Computed values

## InAl2P2Sb (space group Cm), N-on-P substitution (next to 3 Al and 1 In), on 1 of 12 sublattice sites
DFT-HSE06 results
remark: doubtful: it includes the strain energy of another functional's geometry
substitution energy E_sub: 0.79 eV